First-principles data

Q: What does GGA-PBEsol give for the band of the symmetric Si-C stretch of CH3 bonded to Si (mixed with the symmetric Si-O stretch of O bonded to two Si; one mode per cell) at the reacting site before the step O-SiMe3* + HfCl4 → O-HfCl3* + SiMe3Cl (earlier: SiMe3(NMe2) binds at O-H and loses NMe2 as HNMe2) on hydroxylated α-cristobalite SiO$_2$(101) (single silanols, 4.9 OH/nm²) (lateral cell size 1.6 nm²) (remark: not checked against measurements; less sure, as it couples to atoms that were held)?
A: The infrared intensity (per cell, field normal to the surface) is 5.0 km/mol.

Task: estimate the r2SCAN molecular dynamics result for the recoil ejection of H from the surface of H/Si(110) with one H atop every surface Si atom (velocity given to the outermost H atom at 50° from the outward normal, random unshadowed azimuth, 1 H-Si bond to the surface, 1.25 nm² cell, T = 0 K) (remark: not checked against measurements).
Answer: outward kinetic energy left to the H once it has escaped (estimated after a recoil of 4.133 eV) 0.01 eV, outward kinetic energy left to the H once it has escaped (estimated after a recoil of 4.36 eV) 0.06 eV, outward kinetic energy left to the H once it has escaped (estimated after a recoil of 4.66 eV) 0.13 eV, outward kinetic energy left to the H once it has escaped (estimated after a recoil of 5.976 eV) 0.54 eV and outward kinetic energy left to the H once it has escaped (estimated after a recoil of 8.07 eV) 1.33 eV

Q: What does BEEF-vdW on rescaled rev-vdW-DF2 geometries give for H occupying an interstitial site under the Al-terminated (110) surface of gamma-TiAl (indices of the four-atom cell, the most weakly bound atom of an adsorbed layer of 10.2 H atoms/nm² (7 per cell), with the others left on the surface, most stable site up to 2.15 Å deep) (remark: the same calculation in rev-vdW-DF2 missed its lab check on pure metals)?
A: The energy relative to H on the surface is 0.43 eV.

Q: What does GGA-PBEsol give for Si,Ti-codoped polar orthorhombic HfO$_2$ (Pca2₁) with 6.25% Si and 6.25% Ti on the cation sites (stress-free, single Hf$_{28}$Si$_2$Ti$_2$O$_{64}$ special quasirandom structure, collective polarization reversal through the Pbcm intermediate with oxygen crossing the cation planes) (remark: not checked against measurements; the polar phase is strongly distorted)?
A: The switching barrier is 164.0 meV per formula unit, the energy of the reversed state relative to the start, with the dopants left in place is 2.5 meV per formula unit and the spontaneous polarization (half the charge switched along c) is 88.5 μC/cm².

Task: estimate the LAK on r2SCAN geometries result for an O atom (bonded to 3 Ga; 3.00 Å from the defect) at an O vacancy holding one H (charge +1; as H on metal; the missing O was bonded to 3 Ga; nearest metals Ga at 1.7 Å, Ga at 1.8 Å, Ga at 2.6 Å, Ga at 3.3 Å and Ga at 3.4 Å) in amorphous GaZnO_x (Ga/Zn = 5/1) (remark: such values missed their lab check; a learned potential made the glass; includes a lasting rearrangement of the glass).
Answer: quadrupole coupling C_Q of ¹⁷O -2.37 MHz

Q: What does optB88-vdW on rev-vdW-DF2 geometries give for an ordered monolayer of the carboxylic acid C3H6O2 (R-COOH → RCOO* + ½ H2, R = ethyl) on unmodified nickel (111) (grafting density 3.85 molecules/nm², 1 per simulation cell) (remark: this kind of calculation missed its lab check; such changes were mostly too negative; noisy by about 0.05 eV)?
A: The change in work function on coating is -1.36 eV.

Q: What does r2SCAN+rVV10 give for the etch step (*C)3CH + HF(g) → (*C)2CHF + *CH (HF breaking the C-C back bond) on diamond(111), with one H on each top C atom (0.88 nm² cell) (remark: not checked against measurements)?
A: The adsorption energy before reaction (negative if bound) is -0.13 eV and the reaction energy (from the separated reactants to the product) is 5.00 eV.

Q: What does DD-r2SCAN give for the complex formed by Ba at the Hf position and a missing O atom in baddeleyite-type hafnia (ground-state structure at each charge state q) (remark: not checked against measurements)?
A: The transition level above valence band (-1/-2) is 5.73 eV, the pressure coefficient of the transition level's height above the valence band (-1/-2) is 22 meV/GPa and the pressure coefficient of the transition level's depth below the conduction band (-1/-2) is -14 meV/GPa.

Task: estimate the r2SCAN+rVV10 on rev-vdW-DF2 geometries result for an ordered monolayer of the phosphonic acid C18H39O3P (R-PO(OH)2 → RPO3H* + ½ H2, R = octadecyl) on unmodified cobalt (0001) (remark: not checked against measurements; a small difference, which magnifies errors).
Answer: reaction energy per added molecule (on going from 3.17 to 3.81 per nm², negative if favourable) -3.6 eV and reaction energy per added molecule (on going from 3.81 to 4.76 per nm², negative if favourable) -3.1 eV

Task: estimate the r2SCAN+rVV10//rev-vdW-DF2 result for N$_2$H$_4$* → NH$_2$NH* + H* on Ru(10$\bar{1}$5) with 2.2 trimethylenemethane units per nm² preadsorbed (1.35 nm² cell, tmm: trimethylenemethane) (remark: not checked against measurements; the layer rearranges into a lower form than its reference; the layer has a lower arrangement that the search missed; the search may have missed a lower arrangement of the layer).
Answer: reaction energy (each species adsorbed separately) -0.63 eV

Task: estimate the r²SCAN result for the complex formed by the C interstitial and a missing Al atom in tetragonal titanium trialuminide (I4/mmm, #139) (D0_22 phase, vacant Al 4d site).
Answer: relaxation volume (256-site supercell) 4.7 Å³, distance from the defect atom to the nearest Al atom 1.96 Å, distance from the C defect atom to the center of the vacant site 2.29 Å and Bader charge of the C defect atom -2.76 e

Task: estimate the r2SCAN on HSE06 geometries result for the complex formed by B at the Mg position and Li at the Mg position in magnesium oxide (charge -1, spin 1/2, about Cs symmetry, nucleus: O with 1 B at 1.58 Å and 5 Mg at 2.08 to 2.36 Å, 1.58 Å from the atom with the most spin).
Answer: quadrupole coupling eQVzz/h of ¹⁷O -4.40 MHz and net spin on the atom (in its Voronoi cell) 0.041 electrons

Q: What does PBEsol on HSE06 geometries give for the complex formed by Al at the Zr position and Hf at the Zr position in monoclinic zirconium dioxide (P2$_1$/c, #14) (charge 0, spin 1/2, about C1 symmetry, nucleus: O with 3 Zr at 2.03 to 2.18 Å, 2.97 Å from the atom with the most spin) (remark: a lower, rearranged state exists)?
A: The isotropic ¹⁷O hyperfine coupling a is -2.30 MHz, the axial ¹⁷O hyperfine coupling b (A∥ = a + 2b) is -5.66 MHz, the quadrupole coupling eQVzz/h of ¹⁷O is -0.94 MHz and the net spin on the atom (in its Voronoi cell) is 0.035 electrons.

Q: What does harmonic transition-state theory on r2SCAN+rVV10//rev-vdW-DF2 give for the reaction cyclo[C(CHCH2)CHCHCHCH]* → cyclo[C(CCH2)CHCHCHCH]* + H* on Ni-terminated δ-Ni2Si(100) (axes b < a < c) precovered with 15.3 Si per nm² (simulation cell of 1.05 nm² in the surface plane) (remark: the same calculation in rev-vdW-DF2 missed its lab check on clean surfaces' barriers; the surface itself rearranges; the barrier may be too high, as the path starts above the reactants' lowest state)?
A: The log10 of the backward rate constant in s⁻¹ (300 °C, per site at unit coverages) is 1.0.

Q: What does r²SCAN give for the carbon-oxygen complex with each atom occupying its own nickel vacancy in an off-centre position in orthorhombic nickel monosilicide (Pnma, #62) (MnP-type structure, 96-site supercell, pair separation 2.78 Å (ideal site separation 2.65 Å), no shared host neighbours, C coordinated by 4 Si and 1 Ni, O by 3 Si) (remark: not checked against measurements; may include binding to the vacancies beside the guests; the interaction reaches far, so further shells and periodic images may matter)?
A: The binding energy (positive if they attract) is 0.728 eV.

Q: What does optB88-vdW//rev-vdW-DF2 give for the decomposition of surface-bound CH$_3$OH to surface-bound CH$_3$O and H on Mo(110) with 10.7 coadsorbed O atoms per nm² (simulation cell of 1.12 nm² in the surface plane) (remark: the same calculation in rev-vdW-DF2 missed its lab check on clean surfaces' barriers; the layer has a lower arrangement that the search missed)?
A: The activation barrier from the adsorbed reactant is 0.72 eV and the energy of the transition state less that on the clean surface, both relative to the gas is 0.21 eV.

Q: What does rev-vdW-DF2 give for an ordered monolayer of the alkyne C20H38 (R-C≡CH → RCC* + ½ H2, R = octadecyl) on bare NiAl(110) (4.33 molecules per nm², 1 per cell) (remark: not checked against measurements)?
A: The reaction energy per molecule (from the uncoated surface and the gas, negative if favourable) is -2.74 eV, the reaction energy per area (from the uncoated surface and the gas, negative if favourable) is -11.8 eV/nm² and the work function of the uncoated surface is 4.97 eV.

Q: What does HSE06 ΔSCF on r2SCAN+rVV10 geometries give for a C atom (in a molecule with no bond to the surface; bonded to 3 H and Si; one of 3 alike) of intact adsorbed SiMe3(OEt) on hydroxylated α-Al$_2$O$_3$(0001) surface with 15.3 bridging OH groups per nm² (adsorbate coverage of 0.73 per nm²) (remark: not checked against measurements)?
A: The core-level C 1s binding-energy shift (relative to C bonded to 3 H and Si in gaseous SiMe3(OEt)) is -0.78 eV.

Q: What does r²SCAN give for a V_O–F pair near the monoclinic HfO$_2$(001)/amorphous SiO$_2$ heterointerface (at a depth of 2.0 Å in amorphous SiO$_2$ from interface 1) (remark: one site in one model; one charge is only metastable; the passivant doesn't stay bonded at the defect; the same calculation in HSE06 missed its lab check)?
A: The transition level above valence band of monoclinic HfO2 (+1/0) is 4.75 eV.

Q: What does G0W0@ωB97X-D3(BJ)//ωB97X-D3(BJ) give for gaseous MoO2Cl2(py) (name: dichlorodioxo(pyridine)molybdenum) (remark: not checked against measurements)?
A: The binding energy of occupied level 13 (counted from the highest, with levels of like energy grouped) is 14.1 eV, the binding energy of occupied level 14 (counted from the highest, with levels of like energy grouped) is 14.4 eV, the binding energy of occupied level 15 (counted from the highest, with levels of like energy grouped) is 14.7 eV, the binding energy of occupied level 16 (counted from the highest, with levels of like energy grouped) is 15.2 eV, the binding energy of occupied level 17 (counted from the highest, with levels of like energy grouped) is 15.6 eV and the binding energy of occupied level 18 (counted from the highest, with levels of like energy grouped) is 16.0 eV.

Q: What does r2SCAN molecular dynamics give for the recoil ejection of F from the surface of clean Cu(111) + 9.1 F/nm² (4.12 eV primary knock-on atom F in the topmost position, 3 F–Cu bonds to the slab, directed along the normal toward vacuum, 0.66 nm² cell, 0 K, one simulation)?
A: The kinetic energy of the F along the normal (at 8.55 fs) is 3.22 eV, the kinetic energy of the F along the normal (at 19.05 fs) is 1.89 eV, the kinetic energy of the F along the normal (at 33.12 fs) is 1.05 eV, the kinetic energy of the F along the normal (at 47.94 fs) is 0.75 eV and the kinetic energy of the F along the normal (at 67.54 fs) is 0.60 eV.

Q: What does HSE06 ΔSCF on r2SCAN+rVV10 geometries give for a surface O atom (bonded to 2 Zn, and to Cl of the adsorbate; 1.6 Å below the adsorbate-free surface's top heavy atom) beside reacted ClF3 (split into ClF2 (on O and Zn) and F (on Zn)) on fluorinated wurtzite ZnO(10-10), with 11.9 F per nm² (coverage 0.75 per nm²) (remark: its lab check passed, but had no case like this; the surface is metastable, as it has a lower form; other products may be lower; less sure, as electrons probably drifted into a level that the hole pulls down)?
A: The core-level O 1s binding energy (from the vacuum level of the adsorbate-free surface, calibrated to one measured line) is 539.88 eV and the core-level O 1s binding-energy shift (relative to the substrate's own line) is 2.64 eV.

Task: estimate the r2SCAN with semicore states result for a Ga atom (bonded to 4 O at 1.82 to 1.86 Å) in amorphous InGaZnO_x (In/Ga/Zn molar ratio 3/2/1) (quenched, defect-free, sample ID 7) (remark: such values missed their lab check; a learned potential made the glass; the sign means little, as η is near 1).
Answer: quadrupole coupling C_Q of ⁷¹Ga 8.9 MHz

Q: What does vdW-DF2 give for OH on clean IrO$_2$(110) (molecularly adsorbed at 0.83 per nm²) (remark: the same calculation in r2SCAN+rVV10 missed its lab check; the thin slab distorts)?
A: The adsorption energy (negative if bound) is -3.06 eV.